Computed values

PBE0-D3(BJ)/SMD//B3LYP-D4 gives the aqueous cleavage of the Si-N bond of Si(OH)3-NH2 (a cluster model of silicon nitride) by acid hydrolysis with H3O⁺ (3 further explicit waters, etchant at 1 mol/L, associative path) (remark: this method missed its lab check; the change with temperature is unreliable; ωB97M-V's Si-N barriers are far below those from measured etch rates) a log10 k (Eyring, per bond, k in s⁻¹, 80 °C, 1 M etchant) of 8.4 and a log10 k (Eyring, per bond, k in s⁻¹, 160 °C, 1 M etchant) of 7.7.
ωB97M-V/C-PCM//B3LYP-D4 predicts that the cleavage of the In–P bond by aqueous OH⁻ in the In(OH)2(H2O)-PH2 cluster model of InP (3 further explicit waters, etchant at 1 mol/L, hydrolysis) (remark: this method missed its lab check; the change with temperature is unreliable; the metal has fewer neighbors than in many solids, so may react far more easily than its film; the metal may hold too few waters; ωB97M-V's barriers on metals are below measured ones) has a log10 k (Eyring, per bond, k in s⁻¹, 80 °C, 1 M etchant) of -5.8.
LC-ωPBE-D3(BJ)/SMD//B3LYP-D4 predicts that the aqueous cleavage of the Ge-H bond of Ge(SiH3)3-H (a cluster model of SiGe) by OH⁻ (3 further explicit waters, etchant at 1 mol/L, direct path with no adduct) (remark: this method missed its lab check; the change with temperature is unreliable; ωB97M-V's barriers for Ge and SiGe are far above those from measured etch rates) has a log10 k (Eyring, per bond, k in s⁻¹, 80 °C, 1 M etchant) of -7.7.
PBE0-D3(BJ)/SMD//B3LYP-D4 predicts that the Y-O cleavage reaction in the wet etch of Y silicate by aqueous HF2⁻ (model cluster Y(OH)2(H2O)-OSi(OH)3) (3 further explicit waters, etchant at 1 mol/L, a path on which the metal first binds the new group) (remark: this method missed its lab check; the change with temperature is unreliable; the metal has fewer neighbors than in many solids, so may react far more easily than its film; the metal may hold too few waters; ωB97M-V's barriers on metals are below measured ones; forms with a further bridge, which can be much lower, were left out) has a log10 k (Eyring, per bond, k in s⁻¹, 80 °C, 1 M etchant) of 7.2.
ωB97M-V/C-PCM//B3LYP-D4 gives the aqueous cleavage of the Si-O bond of Si(OH)2F-OSi(OH)3 (a cluster model of SiO2) by OH⁻ (3 further explicit waters, etchant at 1 mol/L, associative path) (remark: this method missed its lab check; the change with temperature is unreliable) a log10 k (Eyring, per bond, k in s⁻¹, 80 °C, 1 M etchant) of 6.2.
PBE0-D3(BJ)/SMD//B3LYP-D4 gives Mo-O bond breaking by NH3(aq) in MoO3 modeled as a MoO2(OH)-OMoO2OH cluster (3 further explicit waters, etchant at 1 mol/L, a path on which the metal first binds the new group) (remark: this method missed its lab check; the change with temperature is unreliable; the metal has fewer neighbors than in many solids, so may react far more easily than its film; the metal may hold too few waters; ωB97M-V's barriers on metals are below measured ones; forms with a further bridge, which can be much lower, were left out) a log10 k (Eyring, per bond, k in s⁻¹, 80 °C, 1 M etchant) of 1.6.
LC-ωPBE-D3(BJ)/SMD//B3LYP-D4 gives the aqueous oxidation of the Si-H bond of SiH(SiH3)2-H (a cluster model of silicon) by H2O2 with NH3 (3 further explicit waters, etchant at 1 mol/L, its parts already together, multistep oxidation) (remark: this method missed its lab check; the change with temperature is unreliable) a log10 of the Eyring rate constant per bond (s⁻¹) at 80 °C and 1 M preassociated etchant of -8.2.
DLPNO-CCSD(T)/CBS//B3LYP-D4 plus ωB97M-V/SMD solvation gives F⁻-induced Si–O bond scission in the SiO2 model cluster Si(OSiH3)2(OH)-OSiH3 in water (3 further explicit waters, etchant at 1 mol/L, associative path) (remark: this method missed its lab check; the change with temperature is unreliable) a log10 k (Eyring, per bond, k in s⁻¹, 80 °C, 1 M etchant) of -1.2.
PBE0-D3(BJ)/SMD//B3LYP-D4 predicts that HF-mediated Si–N bond cleavage in the Si(NH2)2F-NH2 cluster model of SiN_x in water (3 further explicit waters, etchant at 1 mol/L, associative path) (remark: this method missed its lab check; the change with temperature is unreliable; ωB97M-V's Si-N barriers are far below those from measured etch rates) has a log10 k (Eyring, per bond, k in s⁻¹, 80 °C, 1 M etchant) of 8.4.
ωB97M-V/C-PCM//B3LYP-D4 gives the aqueous oxidation of the Si-Si bond of Si(OSiH3)2(SiH3)-SiH3 (a cluster model of silicon under its native oxide) by peracetic acid (3 further explicit waters, etchant at 1 mol/L, multistep oxidation) (remark: this method missed its lab check; the change with temperature is unreliable) a log10 k (Eyring, per bond, k in s⁻¹, 80 °C, 1 M etchant) of -3.6.
ωB97M-V/C-PCM//B3LYP-D4 gives the aqueous cleavage of the Sn-O bond of Sn(OH)3-OSn(OH)2CH3 (a cluster model of a tin-oxo resist) by OH⁻ (3 further explicit waters, etchant at 1 mol/L, hydrolysis) (remark: this method missed its lab check; the change with temperature is unreliable; the metal has fewer neighbors than in many solids, so may react far more easily than its film; the metal may hold too few waters; ωB97M-V's barriers on metals are below measured ones; forms with a further bridge, which can be much lower, were left out) a log10 k (Eyring, per bond, k in s⁻¹, 80 °C, 1 M etchant) of 8.9.
r²SCAN-D4/SMD//B3LYP-D4 predicts that the aqueous cleavage of the B-O bond of B(OH)2-OPO(OH)2 (a cluster model of borophosphosilicate glass) by water (helped by H3PO4) (3 further explicit waters, etchant at 1 mol/L, associative path) (remark: this method missed its lab check; the change with temperature is unreliable) has a log10 k (Eyring, per bond, k in s⁻¹, 80 °C, 1 M etchant) of 8.5 and a log10 k (Eyring, per bond, k in s⁻¹, 160 °C, 1 M etchant) of 8.1.
PBE0-D3(BJ)/SMD//B3LYP-D4 gives the oxidation of the Si–Ge bond in the SiGe cluster model SiH(SiH3)2-GeH3 by HO2⁻ in water (3 further explicit waters, etchant at 1 mol/L, multistep oxidation) (remark: this method missed its lab check; the change with temperature is unreliable; ωB97M-V's barriers for Ge and SiGe are far above those from measured etch rates) a log10 k (Eyring, per bond, k in s⁻¹, 80 °C, 1 M etchant) of 4.7.
LC-ωPBE-D3(BJ)/SMD//B3LYP-D4 predicts that the Si–O bond-breaking reaction of water with Si(OH)2F-OSi(OH)3 (a cluster mimicking SiO2) promoted by F⁻(aq) (3 further explicit waters, etchant at 1 mol/L, associative path) (remark: this method missed its lab check; the change with temperature is unreliable) has a log10 k (Eyring, per bond, k in s⁻¹, 80 °C, 1 M etchant) of 3.4.
LC-ωPBE-D3(BJ)/SMD//B3LYP-D4 predicts that Ti-O bond breaking by HBr(aq) in TiO2 modeled as a Ti(OH)3-OTi(OH)3 cluster (3 further explicit waters, etchant at 1 mol/L, its parts already together, a path on which the metal first binds the new group) (remark: this method missed its lab check; the change with temperature is unreliable; the metal has fewer neighbors than in many solids, so may react far more easily than its film; the metal may hold too few waters; ωB97M-V's barriers on metals are below measured ones; forms with a further bridge, which can be much lower, were left out) has a log10 of the Eyring rate constant per bond (s⁻¹) at 80 °C and 1 M preassociated etchant of 5.3.
LC-ωPBE-D3(BJ)/SMD//B3LYP-D4 predicts that the aqueous cleavage of the Si-O bond of Si(CH3)3-OSiH3 (a cluster model of a low-k organosilicate) by two HF (3 further explicit waters, etchant at 1 mol/L, its parts already together, direct path with no adduct) (remark: this method missed its lab check; the change with temperature is unreliable) has a log10 of the Eyring rate constant per bond (s⁻¹) at 80 °C and 1 M preassociated etchant of -2.3.
r²SCAN-D4/SMD//B3LYP-D4 predicts that Sn–O hydrolysis (cluster: Sn(OH)3-OSn(OH)3, model for: SnO2, reagent and solvent: water) (1 further explicit water, in pure water, hydrolysis) (remark: this method missed its lab check; the change with temperature is unreliable; the metal has fewer neighbors than in many solids, so may react far more easily than its film; the metal may hold too few waters; ωB97M-V's barriers on metals are below measured ones; forms with a further bridge, which can be much lower, were left out) has a log10 of the Eyring rate constant per bond (s⁻¹) in pure water at 80 °C of 7.9 and a log10 of the Eyring rate constant per bond (s⁻¹) in pure water at 160 °C of 8.8.
PBE0-D3(BJ)/SMD//B3LYP-D4 gives the aqueous-phase HCl attack that cleaves the Y–O bond of the Y-silicate model cluster Y(OH)2(H2O)-OSi(OH)3 (3 further explicit waters, etchant at 1 mol/L, its parts already together, a path on which the metal first binds the new group) (remark: this method missed its lab check; the change with temperature is unreliable; the metal has fewer neighbors than in many solids, so may react far more easily than its film; the metal may hold too few waters; ωB97M-V's barriers on metals are below measured ones; forms with a further bridge, which can be much lower, were left out) a log10 of the Eyring rate constant per bond (s⁻¹) at 80 °C and 1 M preassociated etchant of 7.2.
ωB97M-V/C-PCM//B3LYP-D4 predicts that the aqueous cleavage of the Zn-O bond of Zn(OH)(H2O)2-OGa(OH)2(H2O) (a cluster model of an oxide of In, Ga, Zn or Sn, such as IGZO or ITO) by H2O2 (keeping its O-O bond) (3 further explicit waters, etchant at 1 mol/L, a path on which the metal first binds the new group) (remark: this method missed its lab check; the change with temperature is unreliable; the metal has fewer neighbors than in many solids, so may react far more easily than its film; the metal may hold too few waters; ωB97M-V's barriers on metals are below measured ones; forms with a further bridge, which can be much lower, were left out) has a log10 k (Eyring, per bond, k in s⁻¹, 80 °C, 1 M etchant) of 8.8.
LC-ωPBE-D3(BJ)/SMD//B3LYP-D4 predicts that the aqueous cleavage of the Si-H bond of SiH(SiH3)2-H (a cluster model of silicon) by HF2⁻ (3 further explicit waters, etchant at 1 mol/L, associative path) (remark: this method missed its lab check; the change with temperature is unreliable) has a log10 k (Eyring, per bond, k in s⁻¹, 80 °C, 1 M etchant) of -0.8.
ωB97M-V/C-PCM//B3LYP-D4 gives Si–Si bond oxidation by HO2⁻ in water at a SiH(OH)-Si edge site of the H-capped Si10 cage cluster modeling Si(100) (3 further explicit waters, etchant at 1 mol/L, multistep oxidation) (remark: this method missed its lab check; the change with temperature is unreliable) a log10 k (Eyring, per bond, k in s⁻¹, 80 °C, 1 M etchant) of 7.4.
ωB97M-V/C-PCM//B3LYP-D4 predicts that Ge-O bond breaking by HCl(aq) in GeO2 modeled as a GeCl2(OH)-OGeH3 cluster (3 further explicit waters, etchant at 1 mol/L, its parts already together, associative path) (remark: this method missed its lab check; the change with temperature is unreliable) has a log10 of the Eyring rate constant per bond (s⁻¹) at 80 °C and 1 M preassociated etchant of 6.3.
DLPNO-CCSD(T)/CBS//B3LYP-D4 plus ωB97M-V/SMD solvation gives the aqueous cleavage of the Si-H bond of Si(OSiH3)(SiH3)(OH)-H (a cluster model of silicon with oxygen) by OH⁻ (3 further explicit waters, etchant at 1 mol/L, associative path) (remark: this method missed its lab check; the change with temperature is unreliable) a log10 k (Eyring, per bond, k in s⁻¹, 80 °C, 1 M etchant) of 4.8.
r²SCAN-D4/SMD//B3LYP-D4 predicts that the reaction of liquid water with Ge(SiH3)2(OH)-H (a cluster model of SiGe) that breaks the Ge-H bond (3 further explicit waters, in pure water, direct path with no adduct) (remark: this method missed its lab check; the change with temperature is unreliable; ωB97M-V's barriers for Ge and SiGe are far above those from measured etch rates) has a log10 of the Eyring rate constant per bond (s⁻¹) in pure water at 80 °C of -9.0 and a log10 of the Eyring rate constant per bond (s⁻¹) in pure water at 160 °C of -6.6.